zirconium niobium molybdenum carbide Zr6NbMoC8 (space group C2/m, No. 12), S_C defect (site 2 of 4), substituted fraction x = 1/24 | r²SCAN (remark: doubtful: the cell's symmetry or starting geometry may have kept it from a lower structure) | density of states within about 0.4 eV of the Fermi level: 0.235 states/eV per atom
HfNi4Al3 (space group P4/mmm) | AM05 | density of states within about 0.4 eV of the Fermi level: 0.529 states/eV per atom
yttrium neptunium antimonide YNp3Sb4 (space group Pm-3m, No. 221) | r²SCAN | density of states within about 0.4 eV of the Fermi level: 0.415 states/eV per atom | spin polarisation near the Fermi level: 81.68 % | largest spin moment on one atom: 3.798 μB | energy of mixing from NpSb and YSb in the Fm-3m structure: -104.7 meV/atom
Sr3Sn5 intermetallic (space group Cmcm, No. 63), Ga_Sn defect (11-fold site), substituted fraction x = 1/20 | optB88-vdW | density of states within about 0.4 eV of the Fermi level: 0.414 states/eV per atom
MgHfPd2 (space group P63/mmc), Au substituting for Pd, 1 in 16 | optB86b-vdW | density of states within about 0.4 eV of the Fermi level: 0.597 states/eV per atom
La5Co2Sn intermetallic (space group Fmmm, No. 69), Ru_Co defect, substituted fraction x = 1/8 | SG4 | density of states within about 0.4 eV of the Fermi level: 0.999 states/eV per atom
zirconium rhenium sulfide ZrReS4, free-standing 2D crystal | GGA-PBEsol | density of states within about 0.4 eV of the Fermi level: 0.467 states/eV per atom
Y4GeSnSe2 (space group I-4m2, No. 119), neutral V_Ge defect, 32-atom supercell | HSE | density of states within about 0.4 eV of the Fermi level: 0.209 states/eV per atom